Calculations on Ni(OH)2 (space group P41212) with derived from harmonic phonons (r2SCAN, with PBEsol+U's Born charges) yield a volumetric heat capacity at 298 K in the harmonic approximation (r2SCAN) of 3.24 MJ/(m³·K).
With r2SCAN, we obtain for the beryllium nickel fluoride BeNiF6 (space group R-3) a volumetric heat capacity at 298 K in the harmonic approximation (r2SCAN) of 3.46 MJ/(m³·K).